Formula & Symmetry & Case & Functional & Remark & γ_surf [J/m2] \\
\hline
NiAs2(111) slab & Fm-3m, No. 225 & 10.0-Å-thick slab & GGA-PBEsol & - & 0.7 \\
orthorhombic InS(010) slab & - & 5.3-Å-thick slab & r²SCAN & - & 0.8 \\
TiCrO4 & Cmmm & (010) surface, 9.7 Å film & PET-OMat-S (machine-learned potential) & - & 0.5 \\
Ta6CN5(010) slab & Amm2, No. 38 & 4.6-Å-thick slab & GGA-PBE & - & 3.2 \\
Ga2AlP2As & P3m1 & (11-20) surface, 7.8 Å film & RPBE & doubtful: it includes the strain energy of another functional's geometry & 0.6 \\
Ta2NbCN2 & Amm2 & (010) surface, 13.8 Å film & GGA-PBE & - & 3.1 \\
SnCdPAs(11-20) slab & R3m, No. 160 & 6.4-Å-thick slab & optB88-vdW & - & 0.6 \\
Al3NiPt(11-20) slab & P3m1, No. 156 & 8.3-Å-thick slab & MACE-MPA-0 (machine-learned potential) & - & 1.4 \\